DFT results

Calculations on the gas-phase dissociative ionization e⁻ + CNMe → NMe⁺ (rearranged) + C + 2 e⁻ (parent molecule: methyl isocyanide) with CCSD(T)//ωB97X-D3(BJ) yield a thermochemical threshold at 0 K of 16.30 eV. With DFT (LDA), we obtain for anatase-phase TiO2 in which silicon replaces 1 of the titanium atoms in 16 formula units (stress-free, space group P-4m2, the ideal anatase cell's axes a ≤ b) (remark: not checked against measurements) a lattice parameter a of 3.722 angstrom, a unit-cell edge length b of 3.722 angstrom, a lattice parameter c of 9.431 angstrom and a formula unit volume V_fu of 32.67 Å3. With r2SCAN+rVV10, we obtain for the reaction MoOCl4 → MoOCl3* + Cl* on hydroxylated monoclinic ZrO2(-111), with 4.5 bridging OH per nm² (1.33 nm² cell) a transition-state Bader charge of the reacting Zr atom of 2.67 e, a transition-state Bader charge of the reacting O atom of -1.22 e, a transition-state Bader charge of the reacting Mo atom of 2.49 e and a transition-state Bader charge of the reacting Cl atom of -0.71 e. With DFT-r2SCAN, we obtain for a Zn atom (bonded to 4 O; 2.68 Å from the defect) at interstitial H (charge -1; as a hydroxyl; nearest metals Ga at 2.5 Å, Ga at 2.6 Å, Zn at 2.7 Å, Zn at 2.7 Å and Zn at 3.0 Å) in amorphous In-Ga-Zn-O (In:Ga:Zn = 2:1:2) (remark: such values missed their lab check; a learned potential made the glass; it may ionize in a larger cell; metals trap two of the electrons, and in HSE06 such forms are almost never as stable as charge +1; includes a lasting rearrangement of the glass) a zinc-67 quadrupolar coupling C_Q of 14.1 MHz and an asymmetry parameter η of the electric field gradient tensor of 0.73. Calculations on subsurface N_i in Ir(111) (1.7 N atoms/nm², most stable site 2.15 to 4.3 Å deep) with rev-vdW-DF2 yield a N height above the topmost atoms of the clean surface of -3.63 angstrom, a nearest N–Ir separation of 1.92 angstrom and a Bader effective charge of N of -0.82 e. Calculations on the gas-phase ligand exchange NbCl5 + AlH(CH3)2 → NbHCl4 + Al(CH3)2Cl with r2SCAN-D4//ωB97X-D3(BJ) (remark: not checked against measurements) yield a heat of reaction ΔH at 298 K of -62.4 kJ/mol. Calculations on polar orthorhombic (Pca21) Hf0.5Zr0.5O2 with Mg on 3.12% of the cation sites and compensating vacancies on 1.56% of the O sites ((001) film at 0% biaxial strain, one quasi-random Zr16Hf15MgO63 cell, single domain, axis 1 the long one and 3 along the polarization as counted from fluorite) with DFT (LDA) (remark: not checked against measurements) yield a piezoelectric constant e33 of -1.44 C m⁻², a piezoelectric constant e31 of -0.99 C m⁻², a piezoelectric constant e32 of -1.46 C m⁻², a piezoelectric constant e15 of -0.15 C m⁻² and a piezoelectric constant e24 of 0.74 C m⁻². With rev-vdW-DF2, we obtain for N in place of one Si atom 2.6 Å below the Si-terminated MnP-type RhSi(011) surface (axes b < a < c, N relaxes off the site) (remark: this method missed its lab check on pure metals; a whole plane shifted sideways, so it may depend on the slab's size) a N-on-Si defect formation energy E_f (chemical potentials: gas-phase NH3 − 3/2 H2 for N, elemental solid for Si) of 4.40 eV and a segregation energy E_seg with respect to the same type of site at a depth of 4.2 Å (negative if this site is favoured) of -0.24 eV. With binary-encounter-Bethe (BEB) theory on Hartree-Fock orbitals with an ωB97M-V threshold, we obtain for gaseous Si(NEt2)(OMe)3 (name: (diethylamino)trimethoxysilane) (remark: not checked against measurements) an electron-impact total ionization cross section (TICS) at 70 eV of 27.2 Å², an electron-impact total ionization cross section (TICS) at 100 eV of 27.1 Å², an electron-impact total ionization cross section (TICS) at 200 eV of 22.1 Å², an electron-impact total ionization cross section (TICS) at 500 eV of 13.3 Å² and an electron-impact total ionization cross section (TICS) at 1000 eV of 8.10 Å². With scalar-relativistic ωB97M-V, we obtain for a pair of neutral La and Pt atoms in vacuum (lowest electronic state found, head-on collision, by centre-of-mass energy) (remark: not checked against measurements; lacks spin-orbit coupling, which matters here) a distance of closest approach r_0 at E = 1 eV of 1.810 angstrom, a distance of closest approach r_0 at E = 3 eV of 1.760 angstrom, a distance of closest approach r_0 at E = 10 eV of 1.647 angstrom, a distance of closest approach r_0 at E = 30 eV of 1.479 angstrom and a distance of closest approach r_0 at E = 100 eV of 1.245 angstrom. Calculations on polar orthorhombic (Pca21) ZrO2 with Ba on 3.12% of the cation sites and compensating vacancies on 1.56% of the O sites ((111) film at -3% biaxial strain, one quasi-random Zr31BaO63 cell, single domain, axis 1 the long one and 3 along the polarization as counted from fluorite) with DFT (LDA) (remark: not checked against measurements) yield a C11 of 426 GPa, a C22 of 364 GPa, a C33 of 317 GPa, a C23 of 118 GPa, a C13 of 144 GPa and a C12 of 190 GPa. Calculations on the etch step CH3F(g) → CH3 (on 1 O) + F (on 1 Al) (CH3F breaking its C-F bond) on clean (0001)-oriented α-Al2O3 slab (1.37 nm² cell) with rev-vdW-DF2//r2SCAN+rVV10 (remark: not checked against measurements) yield a ΔE_ads before reaction (negative if bound) of -0.90 eV and an energy of the product relative to the separated reactants of -1.76 eV. With ωB97X-D3(BJ), we obtain for gaseous Pt(C2H4)(CO)2⁺ (doublet, cation of: dicarbonyl(ethylene)platinum) a shortest distance from the central platinum atom to a ligand carbon atom of 1.968 angstrom, a longest Pt–C distance from the central atom to a ligand of 2.271 angstrom, a bond angle ∠(C–Pt–C) of 97 deg, a smallest C-Pt-C2H4 angle of 104 degrees and a largest C-Pt-C2H4 angle of 159 degrees. Calculations on SnCl4 adsorbed on amorphous HfO2 with 6.7×10¹⁴ OH/cm² (1.19 nm² cell, gas at 10 Pa) with transition-state theory on r2SCAN+rVV10 (remark: not checked against measurements; one patch of a glass that a learned potential made) yield a log10 of the equilibrium fractional coverage of the molecular (non-dissociated) precursor state at 250 °C, ignoring its reactions of 0.0. Calculations on Gd dopant on the Zr site at the 180° (010) domain wall in orthorhombic Pca2_1 ZrO2 (with the tetragonal pattern reversed and the polar layers in register, which is locally Pbca, charge -1, defect at (0, 0, 0) of the non-polar parent's cell, one defect per 54 Å² of wall) with PBEsol on r2SCAN+rVV10 geometries (remark: not checked against measurements; uncorrected for its images' field, which can attract the wall) yield a defect-to-DW binding energy (positive means attraction) of 0.049 eV and an unsigned energy difference of the defect between the two domains of 0.000 eV. Calculations on the P(Ge) defect in alpha-Ge (charge +1, no free-carrier scattering, 1e20 defects/cm³) with HSE06 (partly with r2SCAN force constants) + T-matrix and Boltzmann transport (remark: the same calculation in r2SCAN missed its lab check on dopants that give free carriers) yield a mean inverse phonon lifetime at 0.5 THz from the defect mass difference alone of 0.0034 ns⁻¹, a mean inverse phonon lifetime at 1 THz from the defect mass difference alone of 0.057 ns⁻¹, a mean inverse phonon lifetime at 1.5 THz from the defect mass difference alone of 0.34 ns⁻¹, a mean inverse phonon lifetime at 2 THz from the defect mass difference alone of 2.1 ns⁻¹, a mean inverse phonon lifetime at 3 THz from the defect mass difference alone of 14 ns⁻¹ and a mean inverse phonon lifetime at 4 THz from the defect mass difference alone of 18 ns⁻¹. Calculations on Cu_Sc at the Σ5 (210)[001] STGB in L1₂ Al3Sc (most stable site, one solute atom per 1.12 nm²) with DFT-r2SCAN yield a smallest Cu-Al spacing around the Cu solute of 2.50 angstrom, a smallest Cu-Sc spacing around the Cu solute of 2.77 angstrom and a Voronoi polyhedral volume of the Cu solute atom of 15.9 Å3. Calculations on CH3OH on Al-terminated θ-CuAl2(001) with rev-vdW-DF2 yield a change in zero-point energy upon adsorption of 0.04 eV, a net atoms-in-molecules (AIM) charge of the adsorbate of -0.18 e, a ΔΦ upon adsorption (1 adsorbate per 1.46 nm²) of -0.45 eV and a largest harmonic frequency of the adsorbed species of 3093 cm^-1. With r2SCAN ΔSCF on r2SCAN+rVV10 geometries, we obtain for a surface Si atom (bonded to 2 Si and 4 Ti, and to As of the adsorbate; 0.1 Å above the adsorbate-free surface's top heavy atom) beside reacted AsH3 (split into AsH2 (on Si and Ti) and H (on Si and Ti)) on bare C54-TiSi2(001) (coverage 0.64 per nm²) (remark: its lab check passed, but had no case like this; the thin slab distorts; the surface is metastable, as it has a lower form; other products may be lower) a Si 2p3/2 core-level binding energy relative to E_F (calibrated against one experimental peak) of 99.42 eV, a Si 2p3/2 CLS relative to the substrate component of 0.44 eV, an initial-state Si 2p3/2 chemical shift referenced to the substrate signal of 0.51 eV and a final-state relaxation term in BE(Si 2p3/2) − BE(substrate Si 2p3/2) of -0.07 eV. Calculations on Au on S's site in free-standing monolayer 2H-WS2 with DFT-HSE06 yield a stable charge state at midgap Fermi level of 0.00 e, a q_max (stable charge states) of 1 e and a q_min (stable charge states) of -1 e. With HSE06 + one-dimensional multiphonon theory, we obtain for the Ca(Si) defect in 4H-SiC (on the quasi-cubic site of Si, net spin 1 μB at charge -1 and 0 μB at charge -2) (remark: other routes probably dominate; such values missed their lab check badly, and real capture can be far faster) an electron capture cross section by direct multiphonon emission at room temperature for the defect in charge state -1 of 2.6e-22 cm², an electron capture cross section by direct multiphonon emission at 150 K for the defect in charge state -1 of 2.7e-23 cm², an electron capture cross section by direct multiphonon emission at 450 K for the defect in charge state -1 of 1.6e-21 cm², a direct multiphonon electron capture coefficient at room temperature for the defect in charge state -1 of 5.1e-15 cm³/s and an E_σ for electron capture near 300 K, initial charge state q = -1 of 0.10 eV. Calculations on CH3CH(CH3)C(CH3)CH3 on Ru/Si-terminated RuSi(110) (CsCl prototype) with rev-vdW-DF2 yield a net atoms-in-molecules (AIM) charge of the adsorbate of -0.52 e, a ΔΦ upon adsorption (1 adsorbate per 0.97 nm²) of -0.86 eV and a largest harmonic frequency of the adsorbed species of 3037 cm^-1. With LAK ΔSCF on r2SCAN geometries, we obtain for an In atom (neighbours O at 2.06, 2.07, 2.11 and 2.30 Å; H at 1.79 Å; nearest metal Ga at 3.04 Å; 1.79 Å from the defect) at an O vacancy holding two H (charge +2; as one H on metal and a hydroxyl; the missing O was bonded to 2 In and 2 Zn; nearest metals In at 2.0 Å, In at 2.2 Å, Zn at 2.2 Å, Zn at 2.3 Å and Ga at 3.4 Å) in low-density amorphous InGaZnO4 (5.24 g/cm³) (remark: not checked against measurements; a learned potential made the glass; without the cell's charged background, about 0.2 eV higher per unit of positive charge) a core-electron binding energy shift ΔCEBE of In 3d from the In mean in the defect-free film of 0.35 eV. With r2SCAN-D4/SMD//B3LYP-D4, we obtain for the Si–O bond-breaking reaction of the OH⁻ anion with the hafnium silicate cluster Si(OH)3-OHf(OH)3 in water (3 further explicit waters, etchant at 1 mol/L, associative path) (remark: this method missed its lab check; includes the metal's uptake of water; the metal may hold too few waters; forms with a further bridge, which can be much lower, were left out) a ΔG_RC relative to isolated reactants (T = 25 °C) of -85.7 kJ/mol, a ΔG of TS1 for Si-O bond formation at 25 °C with respect to the separate reactants of -3.8 kJ/mol, a free-energy difference at 25 °C (first intermediate, an adduct, minus separated reactants) of -16.2 kJ/mol, a G(INT2, adduct) − G(separated reactants) at 25 °C of -34.2 kJ/mol, a free energy of the third transition state (Si-O bond breaking) with respect to the isolated reactants at 25 °C of -21.7 kJ/mol and a Gibbs free energy of the product complex relative to the separated reactants at 25 °C of -71.1 kJ/mol.